Crystal & Space group & Method & Result \\
\hline
CsLi2CoH6 & Cmmm, No. 65 & GGA-PBE & density 2.70 g/cm³; atomisation energy per atom 2.59 eV atom⁻¹ \\
Fr9Mn2O2F9 & Imm2 & r2SCAN+U & density 7.31 g/cm³; energy above the lowest-energy combination of other phases 104 meV atom⁻¹ \\
V3Sn & Cmcm, No. 63 & r2SCAN meta-GGA & density 7.20 g/cm³; energy above the lowest-energy combination of other phases 52 meV atom⁻¹; atomisation energy per atom 4.41 eV atom⁻¹; density of states at the Fermi level 0.76 per eV per atom \\
half-Heusler HoAuSn & - & r2SCAN meta-GGA & density 10.82 g/cm³; energy above the lowest-energy combination of other phases -181 meV atom⁻¹ \\
Li2AgB2 & P-3m1, No. 164 & r2SCAN meta-GGA & density 4.02 g/cm³; atomisation energy per atom 3.78 eV atom⁻¹; density of states at the Fermi level 0.238 per eV per atom \\
NbRuSi & Ima2, No. 46 & GGA-PBE & density 8.29 g/cm³; energy above the lowest-energy combination of other phases 12 meV atom⁻¹; atomisation energy per atom 6.77 eV atom⁻¹; density of states at the Fermi level 0.71 per eV per atom \\
ZnCo2O4 & Fd-3m & r2SCAN+U & density 6.25 g/cm³; energy above the lowest-energy combination of other phases -47 meV atom⁻¹ \\
RaS·8H2O & P2, No. 3 & r2SCAN+rVV10 & density 2.78 g/cm³; energy above the lowest-energy combination of other phases 3 meV atom⁻¹; atomisation energy per atom 3.66 eV atom⁻¹ \\
GeNBr & P2_1, No. 4 & r2SCAN+rVV10 & density 4.07 g/cm³; atomisation energy per atom 3.82 eV atom⁻¹ \\
Al2SiCN2 & P3m1, No. 156 & r2SCAN meta-GGA & density 3.25 g/cm³; atomisation energy per atom 5.99 eV atom⁻¹ \\
Co2AsO3(AsO4) & P1, No. 1 & r2SCAN+U & density 4.67 g/cm³ \\
RuInGa2 & Pmn2_1, No. 31 & r2SCAN meta-GGA & density 7.69 g/cm³; energy above the lowest-energy combination of other phases 12 meV atom⁻¹; atomisation energy per atom 3.93 eV atom⁻¹ \\
Ba3Ge15Si8 & P42/mmc & r2SCAN meta-GGA & density 4.69 g/cm³; energy above the lowest-energy combination of other phases 137 meV atom⁻¹; atomisation energy per atom 3.99 eV atom⁻¹; density of states at the Fermi level 0.68 per eV per atom \\
PdZn2 & Pnma, No. 62 & r2SCAN meta-GGA & density 9.39 g/cm³; atomisation energy per atom 2.78 eV atom⁻¹; density of states at the Fermi level 0.333 per eV per atom \\
Bi3Te3Cl2F & P31m, No. 157 & r2SCAN+rVV10 & density 6.32 g/cm³; energy above the lowest-energy combination of other phases 55 meV atom⁻¹; atomisation energy per atom 2.94 eV atom⁻¹ \\
WFe3Co2Al4 & R-3m, No. 166 & r2SCAN meta-GGA & density 8.18 g/cm³; atomisation energy per atom 4.84 eV atom⁻¹ \\